compound	symmetry	theory	computed energy gap [eV]
ScCuAs2	P4/nmm	DFT-PBEsol	0.00